First-principles data

formula, system, method, remark, "core-level Ru 3d5/2 binding energy (from the Fermi level, calibrated to one measured line) [eV]", core-level Ru 3d5/2 binding-energy shift (relative to the substrate's own line) [eV], initial-state part of the Ru 3d5/2 shift (relative to the substrate's own line) [eV], final-state (screening) part of the Ru 3d5/2 shift (relative to the substrate's own line) [eV]
bare Ru(0001) slab, "surface Ru atom (bonded to 9 Ru, and to Cl of the adsorbate; level with the adsorbate-free surface's top heavy atom; one of 2 alike) beside intact adsorbed SiMeCl3, coverage 0.99 per nm²", r2SCAN ΔSCF on r2SCAN+rVV10 geometries, "its lab check passed, but had no case like this; at best metastable, as a reacted form is lower", 279.69, -0.31, -0.25, -0.06